| compound | symmetry | system | measured | theory | remark | result |
|---|---|---|---|---|---|---|
| HfNi2Si3 | P-4m2 | - | - | HISS | - | lowest optical phonon frequency at Γ (imaginary shown as negative) 120.2 cm^-1 |
| ordered Al0.8In0.2P0.8Sb0.2 | I-4 | - | - | HISS | - | calculated Eg 2.43 eV |
| B2 PdIn | - | under uniaxial strain of +1.6% in the [110] direction, other dimensions fixed | unstrained PdIn (B2, Pm-3m): band gap = 0 eV (a metal, no gap) | r²SCAN | - | calculated Eg 0.00 eV |
| AgGeSb | P63mc | on the lattice of NaGeSb | - | MACE-MPA-0 (machine-learned potential) | without LO-TO splitting | highest Γ-point phonon frequency 144 cm^-1 |
| ordered SrS0.25Se0.75 | Pmmm | - | - | PBEsol | - | lowest optical phonon frequency at Γ (imaginary shown as negative) 69.33 cm^-1; ⟨ε∞⟩ 5.261; long-wavelength index of refraction (isotropic average) 2.294 |
| YPt2Zn3 | Imm2 | - | - | PBEsol | - | density of states within about 0.2 eV of the Fermi energy 0.367 states/eV per atom; Voigt–Reuss–Hill shear modulus 53.61 GPa; polycrystalline Young's modulus (Hill) 142.8 GPa; Drude plasma energy ħω_p averaged over directions 3.937 eV; (ρλ)_avg over directions 17.79 10⁻¹⁶ Ω m²; ν_VRH 0.332 |
| AuCuGa2O4 | P-6m2 | at 16 GPa | - | HSE06 | - | lowest optical phonon frequency at Γ (imaginary shown as negative) 37.15 cm^-1 |
| Ti5MoCo4 | P4/mmm | (110) plane strained biaxially by -0.75% | - | r²SCAN+rVV10 | - | density of states within about 0.2 eV of the Fermi energy 0.952 states/eV per atom; E(ε) − E(0) 1.216 meV per atom; mean in-plane stress σ∥ (positive = tensile) -2.150 GPa |